First-principles data

We ran r2SCAN+rVV10 with HSE06 band edges on a tellurium vacancy defect in Cu<sub>2</sub>CdSiTe<sub>2</sub>Se<sub>2</sub> (space group Fmm2) (in the growth that favours it most) and found that its energy of defect formation with the Fermi level at the gap centre is 1.86 eV. When a tin atom occupying an indium lattice site in SrLaInO<sub>4</sub> (space group Pca2<sub>1</sub>) (in the growth that favours it most) is calculated with r2SCAN with HSE06 band edges (remark: further charges may be stable), the energy of defect formation with the Fermi level at the gap centre is -0.39 eV. When an iodine atom occupying a tellurium lattice site in SrCa<sub>3</sub>Te<sub>4</sub> (space group Cmmm) (site 4i at 0 0.25 0, in the growth that favours it most) is calculated with r2SCAN+rVV10 with HSE06 band edges, the energy of defect formation with the Fermi level at the gap centre is -0.98 eV. We ran r2SCAN with HSE06 band edges on a chlorine atom occupying a sulfur lattice site in BiRhS (space group P2<sub>1</sub>3) (in the growth that favours it most) (remark: further charges may be stable) and found that its energy of defect formation with the Fermi level at the gap centre is 0.62 eV. We ran r2SCAN+rVV10 with HSE06 band edges on the hydrogen interstitial in LaMg<sub>3</sub>Bi<sub>3</sub> (space group R-3) (in the growth that favours it most) and found that its energy of defect formation with the Fermi level at the gap centre is 1.00 eV. We ran r2SCAN with HSE06 band edges on an aluminum vacancy defect in AgCuAl<sub>2</sub>O<sub>4</sub> (space group P-6m2) (in the growth that favours it most) (remark: further charges may be stable) and found that its energy of defect formation with the Fermi level at the gap centre is 3.13 eV. We ran r2SCAN with HSE06 band edges on antisite magnesium on the germanium sublattice in Mg<sub>2</sub>GeSe<sub>4</sub> (space group Pnma) (in the growth that favours it most) (remark: further charges may be stable) and found that its energy of defect formation with the Fermi level at the gap centre is 1.54 eV. When a chlorine atom occupying an oxygen lattice site in yttrium orthosilicate (space group P2<sub>1</sub>/c) (site 4e at 0.11 0.12 0.94, in the growth that favours it most) is calculated with r2SCAN with HSE06 band edges (remark: further charges may be stable), the energy of defect formation with the Fermi level at the gap centre is 1.33 eV. When Zr vacancy in Ca2Zr3O8 (space group C2/m) (site 2a at 0 0 0, in the growth that favours it most) is calculated with r2SCAN with HSE06 band edges, the energy of defect formation with the Fermi level at the gap centre is 3.55 eV. We ran r2SCAN with HSE06 band edges on an iron atom occupying a hafnium lattice site in hafnium disulfide (space group Fd-3m) (in the growth that favours it most) (remark: further charges may be stable) and found that its energy of defect formation with the Fermi level at the gap centre is 1.42 eV. We ran r2SCAN with HSE06 band edges on an oxygen vacancy defect in Na<sub>4</sub>Pt<sub>3</sub>TiO<sub>8</sub> (space group C2/m) (site 8j at 0.04 0.26 0.32, in the growth that favours it most) (remark: further charges may be stable) and found that its energy of defect formation with the Fermi level at the gap centre is 1.55 eV. We ran r2SCAN with HSE06 band edges on an oxygen vacancy defect in Ga<sub>3</sub>O<sub>3</sub>(PO<sub>4</sub>) (space group R3m) (site 9b at 0.23 0.77 0.2, in the growth that favours it most) (remark: further charges may be stable) and found that its energy of defect formation with the Fermi level at the gap centre is 0.30 eV. We ran r2SCAN with HSE06 band edges on antisite gallium on the phosphorus sublattice in Sr<sub>3</sub>Ga<sub>2</sub>P<sub>4</sub> (space group C2/c) (site 8f at 0.12 0.32 0.02, in the growth that favours it most) and found that its energy of defect formation with the Fermi level at the gap centre is 1.64 eV. When a germanium vacancy defect in Ag<sub>2</sub>HgGeS<sub>4</sub> (space group Pc) (in the growth that favours it most) is calculated with r2SCAN with HSE06 band edges (remark: further charges may be stable), the energy of defect formation with the Fermi level at the gap centre is 1.78 eV. We ran r2SCAN with HSE06 band edges on antisite silver on the copper sublattice in AgCu<sub>3</sub>O<sub>2</sub> (space group R-3m) (in the growth that favours it most) and found that its energy of defect formation with the Fermi level at the gap centre is 0.61 eV. We ran r2SCAN with HSE06 band edges on Be on B's site in Ca2B6O11 (space group P21/c) (site 4e at 0.01 0.25 0.99, in the growth that favours it most) (remark: further charges may be stable) and found that its energy of defect formation with the Fermi level at the gap centre is -0.29 eV. When the hydrogen interstitial in bismuth selenite (space group P2<sub>1</sub>/c) (in the growth that favours it most) is calculated with r2SCAN with HSE06 band edges, the energy of defect formation with the Fermi level at the gap centre is 0.77 eV. We ran r2SCAN with HSE06 band edges on interstitial selenium in Ga<sub>2</sub>SiSe (space group I-42d) (in the growth that favours it most) (remark: further charges may be stable) and found that its energy of defect formation with the Fermi level at the gap centre is 2.92 eV. When an oxygen atom occupying an arsenic lattice site in Mg<sub>2</sub>SnSiAs<sub>4</sub> (space group I-4) (in the growth that favours it most) is calculated with r2SCAN+rVV10 with HSE06 band edges, the energy of defect formation with the Fermi level at the gap centre is 2.09 eV. When the hydrogen interstitial in Mg<sub>3</sub>HgO<sub>4</sub> (space group Cmmm) (in equilibrium with the phases into which the crystal would decompose) is calculated with r2SCAN with HSE06 band edges (remark: further charges may be stable), the energy of defect formation with the Fermi level at the gap centre is 1.43 eV. We ran r2SCAN with HSE06 band edges on an aluminum atom occupying a zinc lattice site in Zn<sub>4</sub>P<sub>6</sub>N<sub>12</sub>S (space group I-43m) (in equilibrium with the phases into which the crystal would decompose) and found that its energy of defect formation with the Fermi level at the gap centre is 0.14 eV. When an oxygen vacancy defect in NaPbB<sub>5</sub>O<sub>9</sub> (space group P2<sub>1</sub>/c) (site 4e at 0.43 0.63 0.73, in the growth that favours it most) is calculated with r2SCAN with HSE06 band edges (remark: further charges may be stable), the energy of defect formation with the Fermi level at the gap centre is 2.42 eV. We ran r2SCAN with HSE06 band edges on Sb on Sn's site in Zn2SnSiN4 (space group Pmn21) (in equilibrium with the phases into which the crystal would decompose) (remark: further charges may be stable) and found that its energy of defect formation with the Fermi level at the gap centre is 0.92 eV. We ran r2SCAN with HSE06 band edges on the hydrogen interstitial in CsSm(CO<sub>3</sub>)<sub>2</sub> (space group C2/c) (in the growth that favours it most) and found that its energy of defect formation with the Fermi level at the gap centre is 1.28 eV.